2H-WS2 in P63/mmc, La on W's site / DD-RSH-CAM (remark: further charges may be stable) / zero-phonon line for electron capture in charge state 0 1.21 eV / reorganization energy for electron capture by the q = 0 defect 0.03 eV / PL band maximum ħω_max for radiative capture of a CBM electron in charge state 0 1.19 eV / emission FWHM at 300 K for electron capture in charge state 0 0.09 eV
SrGa2O4 in P21, V on Ga's site, site 2a at 0.22 0.67 0.72 / r²SCAN with HSE06 band edges (remark: further charges may be stable) / ZPL for capture of a valence-band hole (initial charge state +1) 2.66 eV / relaxation energy E$_{rel}$ (hole capture, initial charge +1) 1.13 eV / average phonon energy ⟨ħω⟩ for hole trapping at a defect of charge +1 82 meV / lower bound on the Huang–Rhys factor S for hole capture in charge state +1 13.7 / classical activation energy for non-radiative capture of a hole by the defect with charge +1 0.51 eV / luminescence peak if a centre of charge +1 captures a hole radiatively 1.53 eV
tetragonal double perovskite Ba$_{2}$YTaO$_{6}$, point defect $\mathrm{Mg_{Y}}$ / r²SCAN with HSE06 band edges / zero-phonon line for electron capture in charge state 0 4.19 eV / reorganization energy for electron capture by the q = 0 defect 1.26 eV / mean phonon energy of the q → q − 1 electron-capture transition with q = 0 46 meV / Huang–Rhys factor (lower bound) for electron capture in the 0 charge state 27.5 / classical barrier for nonradiative electron capture in the 0 charge state 1.69 eV / PL band maximum ħω_max for radiative capture of a CBM electron in charge state 0 2.92 eV
cubic Y$_{2}$O$_{3}$ in No. 206, point defect $\mathrm{V_{O}}$ / DD-RSH-CAM / ZPL for capture of a valence-band hole (initial charge state +1) 4.03 eV